At the r²SCAN+D3(BJ) level, B$_2$NP (space group No. 38) shows an electron effective mass of 0.47 electron masses.
At the PBE level, CoPtNi$_2$ (space group No. 10) shows a density of states within about 0.2 eV of the Fermi level of 1.346 states/eV per atom, a mean Fermi velocity of 2.498 10⁵ m/s, a spin polarisation near the Fermi level of -72.03 %, a largest spin moment on one atom of 1.780 μB, a Drude plasma energy (mean over directions) of 5.754 eV and a resistivity times mean free path, ρλ (mean over directions) of 6.326 10⁻¹⁶ Ω m².